First-principles data

Calculations on the point defect Re(Ni) in dinickel silicide (Pnma) (most favorable crystallographically distinct site) with RPBE on r²SCAN geometries (remark: not checked against measurements) yield a solution energy of Re relative to bulk Re and bulk Ni of 0.95 eV.
Calculations on an In atom (bonded to 6 O at 2.09 to 2.45 Å) in amorphous In-Ga-Zn oxide (In:Ga:Zn = 2:3:1) (defect-free, quenched sample 5) with r²SCAN with semicore states (remark: such values missed their lab check, which had only other elements; a learned potential made the glass) yield a C_Q(¹¹⁵In) of 305 MHz.
With r2SCAN meta-GGA, we obtain for the point defect Ar(i) in tungsten carbide (P-6m2) (other low-energy position, Ar in place of a host C pushed off-site, Ar neighbors W ×6 and C ×8, Ar offset 0.17 Å from the nearest regular C lattice site) a QTAIM atomic charge q(Ar) of -0.38 e and a Bader atomic volume of argon of 11.3 Å3.
Calculations on an ordered monolayer of the phosphonic acid C6H7O3P (R-PO(OH)2 → RPO3H* + H*, R = phenyl, H* on a surface anion) on clean β-Ga2O3 (010) surface (3-molecule cell, 4.37 molecules/nm²) with optB88-vdW on rev-vdW-DF2 geometries (remark: this kind of calculation missed its lab check; such changes were mostly too negative; protons moved, so the layer isn't quite the equation's product) yield a surface-dipole contribution to the work function change on coating (vacuum-level step, no band bending) of -1.35 eV.
Calculations on the Al(Ge)-F(i) associate in diamond-cubic germanium (at the measured lattice, charge 0, C1 but nearly Cs symmetry, local vibrational mode: the 4th highest of 4) with r2SCAN meta-GGA (remark: the cell may be too small) yield a fraction of the mode's kinetic energy localized on the defect's Al atom of 0.50, a fraction of the mode's kinetic energy localized on the defect's F atom of 0.23, a fraction of the mode's kinetic energy on a Ge atom 1.91 Å from the defect's F atom of 0.18, a fraction of the mode's kinetic energy on a Ge atom 2.41 Å from the defect's Al atom of 0.07 and an angular deviation from ⟨111⟩ of the motion of the aluminum atom in the defect of 16 °.
Calculations on rutile TiO2 with 3 B for Ti and 1 interstitial B in 12 formula units (lowest arrangement found, stress-free, space group P1) with r²SCAN+rVV10 (remark: not checked against measurements; the rutile cell is partly reconstructed; the rutile cell can't hold a distortion that may lower it) yield an effective co-ordination number of boron of 3.2 and a greatest distance of any O atom from its ideal site of 0.49 angstrom.
With r2SCAN meta-GGA, we obtain for Ba-doped polar orthorhombic HfO2 (Pca2₁) with Ba on 6.25% of cation sites and charge-compensating vacancies on 3.12% of O sites (biaxially strained (0%) (111) film, one Hf30Ba2O62 special quasi-random supercell, monodomain state, direction 1 the long axis and direction 3 the polar axis, with P measured from fluorite) (remark: not checked against measurements) a piezoelectric tensor element e33 of -1.37 C m⁻², a piezoelectric tensor element e31 of -1.88 C m⁻², a piezoelectric tensor element e32 of -1.84 C m⁻², a piezoelectric tensor element e15 of -0.44 C m⁻² and a piezoelectric tensor element e24 of 0.41 C m⁻².
With optB88-vdW//rev-vdW-DF2, we obtain for CH3CHOH adsorbed on Rh(111) precovered with 1.3 hfac per nm² (1.57 nm² cell, hfac: hexafluoroacetylacetonate) (remark: the same calculation in rev-vdW-DF2 missed its lab check on clean surfaces) an E_f [CH4(g)/H2O(g)/H2(g) reference] of 0.89 eV.
With HSE06 ΔSCF on r²SCAN+rVV10 geometries, we obtain for a Cl atom (in Cl3Ti; bonded to Ti; Cl-Ti 2.27 Å) of the adsorbed product of the step TiCl4 → TiCl3* + Cl* on MgO(100) (clean surface) (areal coverage of 0.71 per square nanometer) (remark: not checked against measurements; the product may have lower forms) a ΔBE(Cl 2p3/2) vs. Cl bonded to Ti in TiCl4(g) of -3.34 eV.
Calculations on the point defect O(i) in cubic yttrium oxide (Ia-3) (charge 0, C1 symmetry, local vibrational mode: the only one, mainly a stretch of O-O) with r2SCAN meta-GGA (remark: its lab check passed, but had no case like this) yield a harmonic ¹⁶O → ¹⁸O isotope shift for the defect O atom of -20.7 cm^-1 and a ν_harm(¹⁸O) − ν_harm(¹⁶O) for substitution of one oxygen atom 1.48 Å from the O of the defect of -30.6 cm^-1.
With HSE06 (partly with r²SCAN force constants) + T-matrix and Boltzmann transport, we obtain for the point defect Mo(i) in boron nitride (F-43m) (neutral charge state) (remark: the same calculation in r2SCAN missed its lab check; rough, as it's largely extrapolated to long waves; from a small supercell, whose images affect the defect strongly) a phonon thermal conductivity at 300 K and a defect density of 1 × 10²¹ cm⁻³ of 45.7 W m⁻¹ K⁻¹.
With rev-vdW-DF2, we obtain for a cluster of 6 Ru atoms on the bare monoclinic WO3(001) surface (without surface reaction) (remark: the same calculation in r2SCAN+rVV10 missed its lab check; may include a change of the surface itself; the flat form isn't level) an energy of the heaped or upright form relative to the flat-lying form of -3.11 eV.
Calculations on the band of the rock of CH3 bonded to Si (mixed with the antisymmetric Si-C stretch of CH3 bonded to Si; the 2nd highest in wavenumber of 3 such; 2 modes per cell) at the reacting site after the step SiMe3(NMe2) → SiMe3* + NMe2* on uncovered (111) face of silver (in-plane cell area of 1.2 nm²) with r²SCAN+rVV10 (remark: such values missed their lab check in r2SCAN+rVV10; the product may have lower forms) yield a ν̃_harm of the band's lowest-wavenumber component of 723 cm^-1 and a maximum harmonic wavenumber among the band's modes of 732 cm^-1.
With HSE06 hybrid DFT, we obtain for the F(O)-Sn(Hf) associate in baddeleyite-type hafnium oxide (charge 0, spin 1/2, on the O site with 3 Hf at a mean 2.08 Å, about C1 symmetry, nucleus: Sn with 5 O at 2.05 to 2.32 Å and 1 F at 2.34 Å, part of the defect and with the most spin) (remark: this charge is never the stable one; the isotropic part lacks core polarization) a smallest-magnitude principal value of the ¹¹⁹Sn hyperfine tensor of -25406 MHz, an intermediate-magnitude principal component of the tin-119 hyperfine interaction of -25419 MHz and a largest-magnitude principal value of the ¹¹⁹Sn hyperfine tensor of -25702 MHz.
Calculations on polar orthorhombic (Pca21) Hf0.75Zr0.25O2 with Ge on 6.25% of the cation sites (stress-free, one quasi-random Hf23Zr7Ge2O64 cell) with DFT-LDA (remark: not checked against measurements) yield a lattice constant a of 5.207 angstrom, a unit-cell edge b of 4.967 angstrom and a c lattice parameter of 4.995 angstrom.
Calculations on the reaction Si-H* + B(OEt)3 → Si-B(OEt)2* + EtOH (ligand exchange on a hydrogen-ended surface) on Si(100)-2×1 slab with the dangling bond of every dimer atom saturated by one H (in-plane supercell area of 1.18 nm²) with rev-vdW-DF2//r²SCAN+rVV10 (remark: not checked against measurements) yield an adsorption energy E_ads of the reactant (negative = exothermic) of -0.56 eV, a reaction energy with reactants and products at infinite separation of 0.99 eV, an energy of reaction ΔEr at the most favourable site studied (reactants and products both separated) of 0.88 eV, a ΔE (separated reactants → adsorbed products, before desorption) of 0.65 eV and an energy cost of releasing the product molecule from the surface into the gas phase of 0.34 eV.
Calculations on a ferroelectric Pca2_1 Hf0.5Zr0.5O2(001) film sandwiched between O-terminated IrO2(100) electrodes under short-circuit conditions (8 cation planes thick, ordered alloy, rutile IrO2 strained to fit the film, abrupt single-domain model, polarization counted from cubic fluorite, with 1/2 N added for each outermost cation at its top interface) with PBEsol with a finer k-mesh on r²SCAN+rVV10 geometries (remark: not checked against measurements; an electrode reconstructed) yield a [E(P↑) − E(P↓)]/A of -0.24 J/m2.
Calculations on the reaction Al(en)* + 3 F* → Al vacancy + AlF3(en)(g) (en = ethylenediamine) at a top Al atom (originally bonded to 6 F) on alpha-AlF3 (01-12), 6-fold coordinated site (surface area of 1.92 nm² per cell) with r²SCAN+rVV10 (remark: not checked against measurements) yield an energy cost of releasing the etch product from the surface into the gas phase of 7.57 eV.
Calculations on Pt on Ga's site in zinc-blende GaP (F-43m) (with the pure elements as reservoirs) with HSE06 hybrid DFT (remark: a hybrid suits this metal reservoir poorly; not checked against measurements) yield a formation energy with the Fermi level at midgap of 1.53 eV, a thermodynamically stable charge state at EF = E_VBM + Eg/2 of -1 e, a formation energy at the VBM for charge state +1 of 1.35 eV, a formation energy at the VBM for charge state 0 of 1.84 eV, a formation energy at the VBM for charge state -1 of 2.67 eV and a formation energy at the VBM for charge state -2 of 4.23 eV.
Calculations on an ordered monolayer of the phosphonic acid C12H27O3P (R-PO(OH)2 → RPO3H* + H*, R = dodecyl, H* on a surface anion) on bare (110)-oriented RuO2 surface (1-molecule cell, 2.55 molecules/nm²) with r²SCAN+rVV10 on rev-vdW-DF2 geometries (remark: not checked against measurements; r2SCAN+rVV10's magnetism here may be an artefact) yield a WF of the uncoated surface of 5.60 eV.
Calculations on iron hopping between interstitial positions in theta-alumina (path: the lowest for long-range travel along one line, charge +1) with r2SCAN meta-GGA (remark: the supercell may bias an open shell's anisotropy; not checked against measurements) yield a slope of migration energy vs. tensile biaxial strain in the (001) plane of 8 meV/% and a strain sensitivity of the diffusion (migration) barrier, ∂Em/∂ε, uniaxial stress along [100], tension positive of -6 meV/%.
With RPBE//rev-vdW-DF2, we obtain for the reaction CO2* → CO* + O* on Ir(211) precovered with 9.1 CO per nm² (1.09 nm² cell) (remark: not checked against measurements) a reaction energy at infinite separation of the adsorbed species of 1.26 eV.
With HSE06 hybrid DFT, we obtain for the V(Si)-H(i) associate in 4H-silicon carbide (at a hexagonal (h) Si lattice site, total spin moment 1 μB in the 0 charge state and 2 μB in the -1 charge state) (remark: may be a broken-symmetry spin state; the spin is unsure; such values missed their lab check) a PL FWHM (0 K, electron capture, initial charge 0) of 0.34 eV and a luminescence band width at 0 K for capture of a hole by the defect with charge -1 of 0.34 eV.
Calculations on a Zn atom (neighbours O at 1.90, 2.05, 2.07 and 2.39 Å; H at 1.64 Å; nearest metal Ga at 2.79 Å; 1.64 Å from the defect) at an O vacancy holding one H (charge -1; as H on metal; the missing O was bonded to 3 Ga and 1 Zn; nearest metals Ga at 1.5 Å, Ga at 1.8 Å, Zn at 2.2 Å, Ga at 2.4 Å and Zn at 3.4 Å) in amorphous In-Ga-Zn oxide (In:Ga:Zn = 1:4:1) with r²SCAN ΔSCF (remark: not checked against measurements; a learned potential made the glass; it may ionize in a larger cell; metals trap two of the electrons, and in HSE06 such forms are almost never as stable as charge +1; without the cell's charged background, about 0.2 eV higher per unit of positive charge) yield a Zn 2p core-level shift (CLS) from the mean Zn binding energy in the pristine film of -0.11 eV.
Calculations on the surface reaction Si3H8_ads → SiH3SiH2_ads + SiH3_ads at the Si/Ti-terminated (0001) surface of Ti5Si3 with r²SCAN+rVV10//rev-vdW-DF2 (remark: the same calculation in rev-vdW-DF2 missed its lab check; run without spin, with rev-vdW-DF2's change with spin added; the program warned about an electronic state; it probably has a faster way to split; no saddle, as the path falls straight to the products; the top lies below the separated reactants or products) yield an energy barrier of the proposed pathway from the adsorbed reactant of -0.04 eV and an apparent activation energy along the proposed path, relative to the reactant in the gas phase of -2.78 eV.
With PBEsol ΔSCF on r²SCAN+rVV10 geometries, we obtain for a surface O atom (bonded to Si, and to Hf of the adsorbate; 0.3 Å below the adsorbate-free surface's top heavy atom) beside the adsorbed product of the step O-HfCl3* + Me2NNH2 → O-HfCl2(NHNMe2)* + HCl (earlier: HfCl4 binds at O-H and loses Cl as HCl) on SiO2(101) (α-cristobalite, single SiOH: 4.9 nm⁻²) (areal coverage of 0.61 per square nanometer) (remark: its lab check passed, but had no case like this; the product may have lower forms) an O 1s binding energy (referenced to the vacuum level of the adsorbate-free surface, calibrated to one measured line) of 536.90 eV and an O 1s core-level shift with respect to the substrate line of -1.04 eV.
Calculations on a shorted capacitor of polar (Pca21) ZrO2 (001) between N-ended HfN(111) electrodes (8 cation planes thick, rock-salt HfN strained to fit the film, abrupt single-domain model, polarization counted from cubic fluorite) with LDA on r²SCAN+rVV10 geometries (remark: the same calculation in r2SCAN+rVV10 missed its lab check; an electrode reconstructed; includes any change in the interface's bonding) yield a change in electron Schottky barrier height on polarization reversal (P away from minus toward the electrode) of -0.18 eV.
With HSE06 hybrid DFT, we obtain for the point defect Pd(Ga) in ZB gallium arsenide (spin-polarized, total moment 2 μB at charge state +1 and 3 μB at charge state 0) (remark: the spin is unsure; such values missed their lab check) a PL FWHM (0 K, electron capture, initial charge +1) of 0.09 eV.
With ωB97M-V//ωB97X-D3(BJ), we obtain for GeH4 + Si2Cl6 → GeH3SiCl3 + SiHCl3 (silylation, gas phase) (remark: not checked against measurements) a molar reaction enthalpy ΔrH at T = 298 K of -19.3 kJ/mol, a reaction free energy ΔG at 100 °C and 1 bar of -33.0 kJ/mol, a reaction free energy ΔG at 200 °C and 1 bar of -37.4 kJ/mol, a reaction free energy ΔG at 300 °C and 1 bar of -42.0 kJ/mol and a reaction free energy ΔG at 400 °C and 1 bar of -46.6 kJ/mol.
Calculations on perovskite SrZrO3 with 1 La_Sr and 1 Na_Sr substitutions in 8 formula units (lowest-energy configuration found, zero stress, space group Pm, pseudocubic axes a ≤ b ≤ c, single-domain response at 0 K and constant strain) with DFT-LDA (remark: the same calculation in r2SCAN+rVV10 missed its lab check; the cell is polar, so this may be a frozen ferroelectric's response) yield a minimum principal static relative permittivity of 29.9, a middle principal value of the diagonalised static permittivity tensor of 32.9 and a maximum principal static relative permittivity of 36.9.
With GGA-PBEsol, we obtain for rutile TiO2 with 1 B for Ti and 1 Ta for Ti in 16 formula units (lowest arrangement found, stress-free, space group P1, the ideal rutile cell's axes a ≤ b) (remark: the same calculation in r2SCAN+rVV10 missed its lab check; the rutile cell can't hold a distortion that may lower it; the cell is polar, so this may be a frozen ferroelectric's response; undoped rutile TiO2 comes out much too soft) a soft-mode frequency (E ∥ a) of 60 cm^-1, a wavenumber of the soft transverse optical phonon polarised along b of 60 cm^-1, a soft-mode frequency along the c axis of 65 cm^-1, a soft-mode fraction of the ionic dielectric constant along a of 0.38, a b-axis soft-mode contribution normalized to the b-axis ionic dielectric constant of 0.31 and a relative contribution of the soft mode to the lattice dielectric constant along c of 0.45.
With r²SCAN on HSE06 geometries, we obtain for the point defect Os(Al) in wurtzite aluminum nitride (charge +2, spin 1/2, about Cs symmetry, nucleus: N with 1 Os at 1.88 Å and 3 Al at 1.95 to 1.98 Å, 1.88 Å from the atom with the most spin, mean of 2 alike) a quadrupolar coupling constant CQ for nitrogen-14 of 1.50 MHz and a Voronoi atomic spin population ρ of 0.095 electrons.